First-principles data

[TASK] near-interfacial V_O center in the SiO2 (amorphous)/β-Ga2O3(-201) stack, 0.4 Å deep in the a-SiO2 layer measured from interface 2, bonded to 2 Ga and 1 Si (remark: one site in one model; shallow levels aren't counted): stable charge with the Fermi level at the VBM of β-Ga2O3 = 2 e, stable charge with the Fermi level at the CBM of β-Ga2O3 = 0.00 e